amorphous form of InGaZnO4, O atom (neighbours Zn at 1.89 Å (which has 4 O), Zn at 1.94 Å (4 O), Ga at 2.01 Å (5 O), In at 2.34 Å (6 O)), no defects, quench #2, broadening = 1 eV, energy calibrated to expt. ZnO peak by r²SCAN with half a core hole (remark: not checked against measurements; a learned potential made the glass) -> O K-edge XAS peak cross-section (1st of 3 peaks) 1.25 Mb, cross section at the 2nd of 3 maxima in the O K-edge NEXAFS 0.90 Mb, O K-edge NEXAFS cross section at the 3rd of 3 maxima 0.62 Mb